Calculated properties

Calculations on perovskite-structured SrSnO3 ((111)-oriented film under +2% biaxial strain, space group P21/c, pseudocubic axes with a ≤ b ≤ c, single domain, 0 K, constant strain) with GGA-PBEsol (remark: not checked against measurements) yield a ΔD/(ε_0 ΔE) normal to the film between E = ±1 MV/cm of 16.6, an out-of-plane induced polarization at 1 MV/cm of 1.38 μC cm⁻² and an energy stored per unit volume at a through-thickness field of 1 MV/cm of 0.69 J/cm³.
Calculations on perovskite SrTiO3 with 1 Zn and 2 Nb both substituting for Ti per 4 formula units (stress-free P1 cell, most stable ordering found, pseudocubic frame with a ≤ b ≤ c, single-domain state at 0 K, strain held fixed) with r2SCAN+rVV10 with PBEsol's Born charges and ε∞ (remark: this method missed its lab check; seems to include a switch that may be irreversible; the cell is polar, so this may be a frozen ferroelectric's response; omits the quantum motion that keeps real SrTiO3 non-polar) yield a relative permittivity ε_r in the a direction from the D–E chord between ±1 MV/cm of 148, a field-induced polarization along a at 1 MV/cm (stiffer sense) of 8.41 μC cm⁻², a dielectric energy density under 1 MV/cm applied in the less polarizable sense along a of 3.27 J/cm³, a polarization change ΔP along a under 1 MV/cm applied in the dielectrically softer sense of 17.64 μC cm⁻² and an energy stored per unit volume at 1 MV/cm along a, in the more easily polarised sense of 3.14 J/cm³.
With r2SCAN+rVV10 with PBEsol's Born charges and ε∞, we obtain for anatase-type TiO2 with Hf occupying 5 of the Ti sites in 8 formula units (SG P2, 1 SQS cell, unstressed, ideal-anatase axes a ≤ b, 1 domain, 0 K, const. strain) (remark: this method missed its lab check) a dielectric constant along b between fields of ±1 MV/cm of 22.9, a P(1 MV/cm) − P(0) along b of 1.94 μC cm⁻² and a charged energy density for a b-axis field of 1 MV/cm of 0.97 J/cm³.
With LDA, we obtain for La-substituted rutile TiO2 (8-f.u. supercell, 2 La_Ti, 1 oxygen vacancy) (most stable configuration found, (101)-oriented film coherently strained on MoO2, P1 symmetry, axes of the ideal rutile cell, monodomain, 0 K, fixed strain) (remark: the same calculation in r2SCAN+rVV10 missed its lab check; the rutile cell is probably only metastable; the rutile cell is partly reconstructed; for one orientation of the dopants; undoped rutile TiO2 comes out much too soft) a ΔD/(ε_0 ΔE) normal to the film between E = ±1 MV/cm of 27.2, an out-of-plane induced polarization at 1 MV/cm of 2.32 μC cm⁻² and an energy stored per unit volume at a through-thickness field of 1 MV/cm of 1.16 J/cm³.
With GGA-PBEsol, we obtain for rutile TiO2 ((100) film strained 25% of the way to the lattice of MoO2, space group C2, the ideal rutile cell's axes, single domain at 0 K and fixed strain) (remark: the same calculation in r2SCAN+rVV10 missed its lab check; its symmetry isn't settled; undoped rutile TiO2 comes out much too soft) a ΔD/(ε_0 ΔE) normal to the film between E = ±1 MV/cm of 224, an out-of-plane induced polarization at 1 MV/cm of 19.76 μC cm⁻² and an energy stored per unit volume at a through-thickness field of 1 MV/cm of 8.96 J/cm³.
Calculations on perovskite-structured SrTiO3 ((110) film clamped to the lattice of CaRuO3, space group Imm2, pseudocubic axes a ≤ b, single domain at 0 K and fixed strain) with r2SCAN+rVV10 with PBEsol's Born charges and ε∞ (remark: this method missed its lab check; functionals disagree on whether it's polar; seems to include a switch that may be irreversible; the cell is polar, so this may be a frozen ferroelectric's response; omits the quantum motion that keeps real SrTiO3 non-polar) yield a ΔD/(ε_0 ΔE) normal to the film between E = ±1 MV/cm of 248, a polarisation response to a 1 MV/cm field normal to the film, in the less polarisable sense of 16.63 μC cm⁻² and an electrostatic energy density stored at 1 MV/cm in the dielectrically stiffer direction along the film normal of 5.65 J/cm³.
With GGA-PBEsol, we obtain for perovskite-structured SrHfO3 ((110) film, 0% epitaxial strain, P-1 phase, pseudocubic a ≤ b, monodomain, at constant strain and T = 0 K) (remark: not checked against measurements) a ΔD/(ε_0 ΔE) normal to the film between E = ±1 MV/cm of 30.7, an out-of-plane induced polarization at 1 MV/cm of 2.63 μC cm⁻² and an energy stored per unit volume at a through-thickness field of 1 MV/cm of 1.31 J/cm³.
Calculations on a perovskite (CaTiO3)_8 cell with 1 O missing and Y occupying 2 of the Ti positions (stress-free P1 cell, most stable ordering found, pseudocubic frame with a ≤ b ≤ c, single-domain state at 0 K, strain held fixed) with r2SCAN+rVV10 with PBEsol's Born charges and ε∞ (remark: this method missed its lab check; the cell is polar, so this may be a frozen ferroelectric's response; r2SCAN+rVV10 overestimates undoped CaTiO3's permittivity) yield a relative permittivity ε_r in the a direction from the D–E chord between ±1 MV/cm of 49.7, a field-induced polarization along a at 1 MV/cm (stiffer sense) of 4.24 μC cm⁻², a dielectric energy density under 1 MV/cm applied in the less polarizable sense along a of 2.22 J/cm³, a polarization change ΔP along a under 1 MV/cm applied in the dielectrically softer sense of 4.39 μC cm⁻² and an energy stored per unit volume at 1 MV/cm along a, in the more easily polarised sense of 2.33 J/cm³.